First-principles data

Q: What does r2SCAN give for HfFe4Al8 [I4/mmm]?
A: The nearest neighbours (Fe–Fe) is 2.47 Å, the nearest neighbours (Fe–Al) is 2.49 Å and the nearest neighbours (Hf–Al) is 2.90 Å.

Task: estimate the r2SCAN result for cubic TiCoPtZn [F-43m].
Answer: plasma frequency 3.39 eV, rms Fermi velocity 4.36 ×10⁵ m/s and resistivity times mean free path 19.0 ×10⁻¹⁶ Ω m²

Task: estimate the r2SCAN result for tetragonal Nb<sub>2</sub>VIn [P4/mmm].
Answer: electrons per atom (filled shells, Nb 4d) 4.3, band centre from the Fermi level (filled shells, Nb 4d) -2.02 eV, electrons per atom (filled shells, V 3d) 3.9, band centre from the Fermi level (filled shells, V 3d) -1.46 eV, electrons per atom (filled shells, In 5s) 1.0 and band centre from the Fermi level (filled shells, In 5s) -6.47 eV

Q: What does r²SCAN+rVV10 give for rhombohedral Pb<sub>3</sub>Bi<sub>2</sub>Po<sub>2</sub>S<sub>4</sub> [R-3m]?
A: The calculated band gap is 0.5 eV.